low-density non-crystalline InGaZnO4 (mass density 5.24 g/cm³), O atom (bonded to 1 In and 2 Ga at 1.86 to 2.11 Å), melt-quench model no. 1, without defects
functional: LAK on r²SCAN geometries
remark: such values missed their lab check; a learned potential made the glass
¹⁷O quadrupole coupling constant (C_Q): 4.90 MHz